First-principles data

Within r2SCAN+D3(BJ), an arsenic dopant on a selenium site (site 2 of 3) in MgCd7Se6Te2 [C2] (1/18 substitution) is found to have a substitution energy of 2.5 eV. A scandium dopant on a bismuth site (site 2 of 2) in GeBi4Te7 [P-3m1] (1/12 substitution) was studied in optB88-vdW (remark: doubtful), where its substitution energy equals -2.5 eV. An indium dopant on a gallium site (8-fold site) in SrLaGa2 [P-1] (1/16 substitution) was studied in PET-MAD-S 1.6 (machine-learned potential), where its substitution energy equals 0.0 eV. Within PBEsol, a bromine dopant on a polonium site in Sr2MgPoO6 [C2/m] (1/4 substitution) is found to have a substitution energy of 4.3 eV. Within SevenNet-0 (machine-learned potential), Nb substituting for Hf in ScHfZr6 [Amm2] (1 in 4) is found to have a substitution energy of 0.4 eV. Within PBEsol, a chlorine dopant on a selenium site in FrLiHgSe2 [I-4m2] (1/10 substitution) is found to have a substitution energy of -0.2 eV. Within BEEF-vdW, a scandium dopant on an yttrium site (next to 2 P, 1 S and 3 Se) in Y8P3Se4S [R-3m] (1/16 substitution) (remark: doubtful: it includes the strain energy of another functional's geometry) is found to have a substitution energy of 0.5 eV. A molybdenum dopant on a zirconium site in CaZr2Pd9 [P4/mmm] (1/4 substitution) was studied in HSE06, where its substitution energy equals 4.0 eV. Within PBEsol, Ni substituting for Mo in Mo2GaC MAX phase [P63/mmc] (1 in 16) is found to have a substitution energy of 0.5 eV. Within r2SCAN+D3(BJ), a carbon dopant on a nitrogen site in ScHfN2 [P63/mmc] (1/16 substitution) is found to have a substitution energy of 2.1 eV. Within r²SCAN, substitutional silicon in ferrite (Fe) (1/32 substitution) is found to have a substitution energy of -1.1 eV. Within PET-MAD-S 1.6 (machine-learned potential), a tungsten dopant on a scandium site in ScAg3Zn2 [P63/mmc] (1/6 substitution) is found to have a substitution energy of 3.6 eV. Within PBEsol, a cadmium dopant on an aluminum site in Ta2AlC MAX phase [P63/mmc] (1/8 substitution) is found to have a substitution energy of 1.0 eV. A titanium dopant on an yttrium site in Y2ScAlN4 [C2/m] (1/8 substitution) was studied in SevenNet-0 (machine-learned potential), where its substitution energy equals 0.0 eV. A platinum dopant on a nickel site (next to 4 Al, 4 Ni, 2 Ru and 4 Ti) in Ti2Ru3Ni2Al3 [P4mm] (1/8 substitution) was studied in HSE06, where its substitution energy equals -1.3 eV. Within PBEsol, Ca substituting for Sr in SrMg11Pt [C2/m] (1 in 4) is found to have a substitution energy of 0.1 eV.